First-principles data

tetragonal MgTe$_5$Zn$_4$ (I$\bar{4}$m2) by HSE06 -> Θ$_D$ (elastic) 217.8 K
Ba3Lu4O9 (R-3) by PBEsol -> Θ$_D$ (elastic) 348.1 K
tetragonal CaYZn (I4mm) by HSE06 -> Θ$_D$ (elastic) 287.4 K
NbW3 (P4/mmm) by PBEsol -> Θ$_D$ (elastic) 365.1 K